{"compound": "polar dissociation of an isolated NbCl₅(PH₃) molecule to NbCl₅⁻ and PH₃⁺ by electron impact", "method": "B2GP-PLYP-D3(BJ)//ωB97X-D3(BJ)", "remark": "not checked against measurements", "thermodynamic threshold energy at 0 K [eV]": 7.31}
{"compound": "reaction AlH2(Cp)* → AlH2* + (Cp)* on Al/Ni-terminated NiAl(110)", "method": "optB88-vdW//rev-vdW-DF2", "remark": "this method puts whole depositions too far uphill", "ΔE_rxn (species adsorbed separately) [eV]": 0.34}
{"compound": "bare TiN(100)", "system": "reaction SiMe3Cl → C3H8ClSi* + H* (by C-H scission, with the H going to the surface's N; SiMe3Cl = chlorotrimethylsilane), 1.16 nm² cell", "method": "r2SCAN+rVV10", "remark": "its electronic state is in doubt", "q_Bader of the reacting Ti atom at the transition state [e]": 1.86, "q_Bader of the reacting N atom at the transition state [e]": -1.74, "q_Bader of the reacting C atom at the transition state [e]": -1.20, "q_Bader of the reacting H atom at the transition state [e]": 0.34}
{"compound": "InGaZnO₄ in the amorphous phase", "system": "O atom (bonded to 3 In and 1 Zn; 3.48 Å from the defect) at an O vacancy holding one H (charge -1; as H on metal; the missing O was bonded to 2 In and 1 Zn; nearest metals In at 1.9 Å, Zn at 2.2 Å, In at 2.2 Å, Ga at 3.3 Å and Ga at 3.6 Å)", "method": "DFT (r2SCAN)", "remark": "such values missed their lab check; a learned potential made the glass; it may ionize in a larger cell; metals trap two of the electrons, and in HSE06 such forms are almost never as stable as charge +1; includes a lasting rearrangement of the glass", "¹⁷O quadrupole coupling C_Q (eQV_zz/h) [MHz]": -2.47, "η (EFG)": 0.85}
{"compound": "extra Ru atom in borophosphosilicate glass with 3 B and 2 P per 14 Si", "system": "q = +3, E_F = E_g/2 above the VBM, average of the lowest-energy sites of all cells", "method": "DFT (r2SCAN)", "remark": "not checked against measurements; the glass is a bond-switching model", "solution energy with bulk ruthenium as the reference state [eV]": 9.10, "solution energy with a gas-phase Ru atom as reference [eV]": 2.83}
{"compound": "SiO₂ glass with six Si atoms per OH group (represented by Si₃₆O₇₅H₆)", "system": "one HCl molecule, lowest-energy interstitial site of one cell, centre 2.8 Å from the nearest pristine host atom, shortest contact with the host H···O 1.86 Å, static configuration", "method": "r2SCAN+rVV10", "remark": "the glass is a bond-switching model", "total Bader charge of the molecule [e]": 0.00, "molecular bond length d [Å]": 1.302, "max. atomic displ. (host atoms) [Å]": 1.06, "glass deformation energy E_def [eV]": 0.09}
{"compound": "carbon-doped oxide (SiCOH) with one CH3 per Si (amorphous Si₂₂C₂₂O₃₃H₆₆ model)", "system": "one Ar atom, energetically preferred site in one glass model, centered 2.87 Å from the nearest atom of the unperturbed network, closest approach Ar–H at 2.94 Å", "method": "rev-vdW-DF2 on r2SCAN+rVV10 geometries", "remark": "not checked against measurements; the glass is a bond-switching model", "gas insertion energy E_ins (w.r.t. the free gas, negative for binding) [eV]": -0.22}
{"compound": "an adlayer of NH2 on Al-terminated Al3Ti(110)", "system": "1.4 nm² cell", "method": "rev-vdW-DF2", "remark": "the surface itself rearranges; at best metastable in rev-vdW-DF2; may be far too high, as forms that rebuild the surface were set aside", "work function for an areal density of 14.3 adsorbates per nm² [eV]": 2.29}